DFT results

With ωB97X-D3(BJ), we obtain for Pt(CH3)2(cod) + SiHCl3 → Pt(SiCl3)(CH3)(cod) + CH4 in the gas phase (cod = 1,5-cyclooctadiene) (cod: 1,5-cyclooctadiene) a TS entropy at 298 K and 1 bar relative to separated reactants (singlet pathway, step 1 of 2) of -193.0 J/(mol K) and a zero-point vibrational energy (ZPVE) of the transition state relative to the separated reactants for singlet step 1 of 2 of 5.2 kJ mol⁻¹. With ωB97X-D3(BJ), we obtain for Ir(hfac)(CO)2(g) + N2H4(g) → Ir(NH2NH)(CO)2(g) + Hhfac(g) (Hhfac: hexafluoroacetylacetone (enol), hfac: hexafluoroacetylacetonate) a TS entropy at 298 K and 1 bar relative to separated reactants (singlet pathway, step 2 of 2) of -164.5 J/(mol K) and a zero-point vibrational energy (ZPVE) of the transition state relative to the separated reactants for singlet step 2 of 2 of -6.3 kJ mol⁻¹. Calculations on the gas-phase ligand exchange NiCp(NO) + Al(CH3)3 → Ni(CH3)(NO) + Al(CH3)2Cp with ωB97X-D3(BJ) (remark: spin-contaminated) yield a TS entropy at 298 K and 1 bar relative to separated reactants (singlet pathway, step 1 of 2) of -166.3 J/(mol K) and a zero-point vibrational energy (ZPVE) of the transition state relative to the separated reactants for singlet step 1 of 2 of 2.7 kJ mol⁻¹. Calculations on the bimolecular gas-phase exchange IrCl(CO)3 + SiH2Cl2 → IrH(CO)3 + SiHCl3 with ωB97X-D3(BJ) yield a TS entropy at 298 K and 1 bar relative to separated reactants (singlet pathway, step 1 of 2) of -173.5 J/(mol K) and a zero-point vibrational energy (ZPVE) of the transition state relative to the separated reactants for singlet step 1 of 2 of 1.6 kJ mol⁻¹. Calculations on the vapor-phase conversion of RhCl(CO)2 into RhH(GeH3)Cl(CO)2 via GeH4 oxidative addition with ωB97X-D3(BJ) yield a TS entropy at 298 K and 1 bar relative to separated reactants (singlet pathway, step 2 of 2) of -154.1 J/(mol K) and a zero-point vibrational energy (ZPVE) of the transition state relative to the separated reactants for singlet step 2 of 2 of 6.3 kJ mol⁻¹. With ωB97X-D3(BJ), we obtain for the gas-phase ligand exchange Co(acac)2 + SiH2I2 → Co(acac)I + SiH2IOC(CH3)(CHC(CH3)(O)) (acac: acetylacetonate) a transition-state entropy at 298 K and 1 bar (relative to the separated reactants, quartet path, step 1 of 2) of -181.8 J/(mol K) and a zero-point contribution to the transition-state enthalpy (relative to the separated reactants, quartet path, step 1 of 2) of 3.1 kJ/mol. With ωB97X-D3(BJ), we obtain for the gas-phase protolysis WH2Cp2 + PH3 → WH2(PH2)Cp + CpH a TS entropy at 298 K and 1 bar relative to separated reactants (singlet pathway, step 2 of 2) of -149.7 J/(mol K) and a zero-point vibrational energy (ZPVE) of the transition state relative to the separated reactants for singlet step 2 of 2 of 2.3 kJ mol⁻¹. With ωB97X-D3(BJ), we obtain for the gas-phase ligand exchange Ir(Me-amd)(CO)2 + Al(CH3)3 → Ir(CH3)(CO)2 + Al(Me-amd)(CH3)2 (Me-amd: N,N'-dimethylacetamidinate) a TS entropy at 298 K and 1 bar relative to separated reactants (singlet pathway, step 1 of 2) of -222.2 J/(mol K) and a zero-point vibrational energy (ZPVE) of the transition state relative to the separated reactants for singlet step 1 of 2 of 10.2 kJ mol⁻¹. Calculations on the gas-phase ligand exchange Ir(EtCp)(CO)2 + Al(CH3)3 → Ir(CH3)(CO)2 + Al(EtCp)(CH3)2 with ωB97X-D3(BJ) yield a TS entropy at 298 K and 1 bar relative to separated reactants (singlet pathway, step 1 of 2) of -203.1 J/(mol K) and a zero-point vibrational energy (ZPVE) of the transition state relative to the separated reactants for singlet step 1 of 2 of 4.0 kJ mol⁻¹.